First-principles data

formula & space group & system & functional & result \\
\hline
L12 Ga3Lu & - & - & r2SCANh & ρ_calc 8.84 g/cm3 \\
tetragonal In2Mg & P4/mmm, No. 123 & - & DFT-r2SCAN & ρ_calc 5.93 g/cm3; formation energy ΔE_cp relative to the most competing phases 14 meV/atom; cohesive energy (E_coh) 2.26 eV per atom; electronic density of states at the Fermi level N(E_F) 0.37 per eV per atom \\
Rh3ZnAl2 & P-3m1 & - & DFT-r2SCAN & room-temperature resistivity 3.3 μΩ cm \\
monoclinic BiCrMnS4 & P2/m, No. 10 & - & r2SCAN+rVV10 & calculated band-gap energy 0.00 eV \\
monoclinic C2ILa2 & C2/c, No. 15 & - & DFT-r2SCAN & average volume per atom 24.4 Å³ per atom \\
TaNbSe2Cl2 & Pmn21 & - & DD-r2SCANH with spin-orbit coupling & calculated band-gap energy 1.15 eV \\
monoclinic CuO4Rb3Ti & C2/m, No. 12 & - & DFT-r2SCAN & ρ_calc 3.45 g/cm3; formation energy ΔE_cp relative to the most competing phases 42 meV/atom; cohesive energy (E_coh) 4.52 eV per atom \\
LaTeCl & P4/nmm & - & perturbation theory for the dielectric response (r2SCAN) & high-frequency dielectric constant ε_∞ used in the polaron model 7.50 \\
K2Sn3S6 & C2/m & - & r2SCAN+rVV10 with independent particles and HSE06's gap, at long wavelengths & Δn(ω→0) in the IPA 0.489; zero-frequency IPA refractive index n(0) 2.67 \\
orthorhombic Ca2NaO4Sc & Cmmm, No. 65 & - & r2SCAN+rVV10 & average volume per atom 12.7 Å³ per atom \\
monoclinic HfNa2Se3 & C2/m, No. 12 & - & r2SCAN+rVV10 & ρ_calc 5.49 g/cm3; formation energy ΔE_cp relative to the most competing phases -130 meV/atom; cohesive energy (E_coh) 4.37 eV per atom \\
rhombohedral B2O4Sr & R-3, No. 148 & - & r2SCAN+rVV10 & min. optical phonon freq. (Γ point) 62 1/cm; highest phonon frequency at Γ with the non-analytical term correction 1573 1/cm \\
cubic Na3Sn & Fm-3m, No. 225 & - & DFT-r2SCAN & net magnetic moment μ 0.00 μB per atom \\
trigonal Al2Co2Ge & P-3m1, No. 164 & - & DFT-r2SCAN & average volume per atom 13.2 Å³ per atom \\
trigonal Br6Cs2LiRh & P-3m1, No. 164 & - & r2SCAN+rVV10 & net magnetic moment μ 0.00 μB per atom \\
tetragonal O2TlY2 & I4/mmm, No. 139 & - & DFT-r2SCAN & net magnetic moment μ 0.00 μB per atom \\
hexagonal B2Sc3Y & P6/mmm, No. 191 & - & DFT-PBEsol & ΔH_f -0.13 eV per atom \\
AlGeO(BO3) & Pnma & compare: mixture & PBEsol against the same mixture & PBEsol energy relative to the mixture of competing phases 10 meV/atom \\
wurtzite GeSi & P63mc & - & HSE06+D3 & net magnetic moment μ 0.00 μB per atom \\
rhombohedral GePbSe2 & R3m, No. 160 & - & derived from perturbation theory for the dielectric response (r2SCAN) & maximum principal refractive index n_max 4.83; mean Born effective charge Z* of lead 4.81 e \\
trigonal CeCs2F6 & P-3m1, No. 164 & - & DFT-r2SCAN & ρ_calc 4.62 g/cm3; formation energy ΔE_cp relative to the most competing phases -2 meV/atom; cohesive energy (E_coh) 4.79 eV per atom \\
hexagonal BiO4P & P3121, No. 152 & - & DFT-r2SCAN & ε_inf 3.41; min. optical phonon freq. (Γ point) 68 1/cm; highest phonon frequency at Γ with the non-analytical term correction 1136 1/cm; mean wavenumber of the polar vibrational modes 106 1/cm \\
CaCu2Ga2 & I4/mmm & wavelength: 633, thickness: 10 & DFT-PBEsol & minimum plasma energy over polarizations 5.67 eV; ratio of the second-largest to the largest principal plasma energy 1; reflectivity at 633 nm 81 %; localized surface plasmon resonance quality factor −ε_1/ε_2 at 633 nm 1.72; L* value 91; color coordinate a* -4 \\
NaCaTaS4 & Pnma & - & r2SCAN+rVV10 & ρ_calc 3.37 g/cm3; cohesive energy (E_coh) 4.98 eV per atom \\